{"compound": "tetragonal WVO4", "space_group": "I41md", "system": "(110) slab, 7.1 Å slab", "method": "r²SCAN", "electron work function [eV]": 5.18}
{"compound": "cubic Cs2AgFeCl6", "space_group": "Fm-3m", "system": "(110) slab, 7.1 Å slab", "method": "HSE", "remark": "not the ground state", "surface formation energy [J m-2]": 0.16}
{"compound": "triclinic HfTi5N4", "space_group": "P-1", "system": "O at the N position (O_N) (next to 1 Hf and 5 Ti), sublattice concentration 1/12", "method": "GAM", "remark": "doubtful: it includes the strain energy of another functional's geometry", "ΔE_sub [eV]": -1.48}
{"compound": "hexagonal Pt2Ni3Cu5", "space_group": "P-6m2", "method": "GGA-PBEsol", "bulk modulus B0 [GPa]": 208}
{"compound": "tetragonal Ru4GeSi3", "space_group": "P4/mmm", "system": "In at the Ge position (In_Ge), sublattice concentration 1/4", "method": "r²SCAN+SOC", "remark": "doubtful", "ΔE_sub [eV]": 0.81}
{"compound": "tetragonal SrNbIr", "space_group": "P4/nmm", "system": "W at the Nb position (W_Nb), sublattice concentration 1/8", "method": "vdW-DF-cx", "density of states within about 0.4 eV of the Fermi energy [states/eV per atom]": 0.788}
{"compound": "tetragonal Co5BSi2", "space_group": "I4/mcm", "method": "SevenNet-l3i5 (machine-learned potential)", "remark": "doubtful: the cell is unstable against strain in DFT", "stiffness matrix element C44 [GPa]": 55.42, "polycrystalline Poisson's ratio ν (Hill average)": 0.335, "vL (polycrystal) [km/s]": 6.734, "transverse acoustic velocity vT in polycrystalline form [km/s]": 3.355, "Debye temperature ΘD from the average sound velocity [K]": 520.4}
{"compound": "Sr2Rh4Sn3Bi", "space_group": "P-4m2", "system": "neutral Sn-on-Rh antisite (site 2 of 3), 30-atom cell", "method": "HSEsol", "density of states within about 0.4 eV of the Fermi energy [states/eV per atom]": 0.441}
{"compound": "orthorhombic SiO2", "space_group": "Ibam", "system": "Bi at the Si position (Bi_Si) (site 1 of 2), sublattice concentration 1/12", "lab value": "undoped SiO2 (phase not stated): band gap = 9.0 eV (indirect)", "method": "DD-r²SCANH", "remark": "doubtful", "calculated maximum bandgap in the neighbourhood of the Fermi energy [eV]": 4.671}
{"compound": "alpha-SnSe", "space_group": "Pnma", "system": "sheet, 2 layers", "method": "r²SCAN+rVV10", "effective mass of electrons [m₀]": 0.18}
{"compound": "monoclinic In2GaAl3N6", "space_group": "Pm", "system": "neutral In vacancy defect (Vac_In) (site 2 of 2), 24-atom cell, μi = μi(pure element)", "method": "r²SCAN+D4", "formation enthalpy [eV]": 5.97}
{"compound": "tetragonal SrIr2As2", "space_group": "I4/mmm", "system": "Sn at the As position (Sn_As), sublattice concentration 1/10", "method": "HSE", "ΔE_sub [eV]": 0.60}